At the PET-OMAD-S (machine-learned potential) level, Al6P2AsSb3 in P3m1 (+3% biaxial strain in the (11-20) plane, other dimensions held) shows a strain-induced change in total energy of 19.62 meV/atom and an average in-plane normal stress (+ tensile, − compressive) of 3.914 GPa.

According to r²SCAN, Ag3AuLa2 in Pmm2 (pressurized to 2 GPa) has a maximum first-shell La–neighbour separation r_max of 3.621 Å and a change in cell volume of -3.199 %.

According to HSE12s, 4H-Ge (biaxially strained by +2.4% in the (11-20) plane) has a calculated lowest direct bandgap of 0.233 eV, a strain-induced change in total energy of 15.19 meV/atom and an average in-plane normal stress (+ tensile, − compressive) of 4.311 GPa.

According to PBEsol, ordered Ta0.5Nb0.5WC in P3m1 has a ΔHf of -0.38 eV per atom.